DFT results

vdW-DF-cx run on TiNbCu4 (space group F-43m, no. 216) finished: density of states within about 0.2 eV of the Fermi energy = 1.648 states/eV per atom
revPBE run on ordered FeS0.5Te0.5, freestanding sheet (remark: doubtful: a missing or small moment may come from starting with too little spin, or none) finished: density of states within about 0.2 eV of the Fermi energy = 0.718 states/eV per atom
rev-vdW-DF2 run on rock-salt vanadium nitride finished: density of states within about 0.2 eV of the Fermi energy = 0.854 states/eV per atom, average Fermi velocity = 4.328 10⁵ m/s
RPBE run on Zr2Ta3C5 (space group R-3m, no. 166), under biaxial strain of -2.4% in the (0001) plane finished: density of states within about 0.2 eV of the Fermi energy = 0.262 states/eV per atom